Calculated properties

Al₄GeO₈ (space group C2/m, no. 12)
functional: GGA-PBEsol
a-axis length: 11.73 Å
unit cell dimension b: 2.924 Å
c-axis lattice parameter: 9.162 Å
mass per unit volume: 3.953 g cm⁻³
average nearest-neighbor distance ⟨dNN⟩: 1.801 Å
β angle of the conventional unit cell: 124.4 deg
measured: Al4GeO8 (phase not stated): density = 3.63 g/cm³